gas-phase reaction CH2C(OH)CHCO → CH2C(O)CHCO + H by a collision-limit estimate on CCSD(T)//PBE0-D3(BJ) with Lindemann falloff (remark: not checked against measurements) → upper-limit log10 k (k in s⁻¹) at 300 °C with 100 Pa of N₂ as bath gas -14.3
gas-phase reaction Al(Me-amd)Cl2 → AlCl2 + Me-amd, Me-amd: N,N'-dimethylacetamidinate by a collision-limit estimate on CCSD(T)//PBE0-D3(BJ) with Lindemann falloff (remark: not checked against measurements; the program warned about an electronic state) → upper-limit log10 k (k in s⁻¹) at 300 °C with 100 Pa of N₂ as bath gas -29.1
gas-phase reaction Al(CH3CH(CH2)CH3)2I → Al(CH3CH(CH2)CH3)2 + I by a collision-limit estimate on ωB97M(2)//PBE0-D3(BJ) with Lindemann falloff (remark: not checked against measurements) → upper-limit log10 k (k in s⁻¹) at 300 °C with 100 Pa of N₂ as bath gas -17.2
gas-phase reaction RhCp(CO)2 → RhCp(CO) + CO by a collision-limit estimate on r2SCAN-D4//PBE0-D3(BJ) with Lindemann falloff (remark: not checked against measurements; the program warned about an electronic state; a ground state's spin is unsure) → upper-limit log10 k (k in s⁻¹) at 300 °C with 100 Pa of N₂ as bath gas -5.0
the gas-phase reaction AlH2(iPr-amd) → AlH2 + iPr-amd, iPr-amd: N,N'-diisopropylacetamidinate by a collision-limit estimate on r2SCAN-D4//PBE0-D3(BJ) with Lindemann falloff (remark: not checked against measurements) → upper-limit log10 k (k in s⁻¹) at 300 °C with 100 Pa of N₂ as bath gas -24.8
gas-phase reaction SiBrCl3 → SiBrCl2 + Cl by a collision-limit estimate on CCSD(T)//PBE0-D3(BJ) with Lindemann falloff (remark: not checked against measurements) → upper-limit log10 k (k in s⁻¹) at 300 °C with 100 Pa of N₂ as bath gas -23.8
gas-phase reaction cyclo[C(CH3)(SiI3)CHCHCHCH] → cyclo[C(CH3)(SiI2)CHCHCHCH] + I by a collision-limit estimate on ωB97M(2)//PBE0-D3(BJ) with Lindemann falloff (remark: not checked against measurements) → upper-limit log10 k (k in s⁻¹) at 300 °C with 100 Pa of N₂ as bath gas -9.6
gas-phase reaction Ru(CH2CHCH2)2(cod) → Ru(CH2CHCH2)(cod) + CH2CHCH2, cod: 1,5-cyclooctadiene by a collision-limit estimate on CCSD(T)//PBE0-D3(BJ) with Lindemann falloff (remark: not checked against measurements; the program warned about an electronic state) → upper-limit log10 k (k in s⁻¹) at 300 °C with 100 Pa of N₂ as bath gas -3.4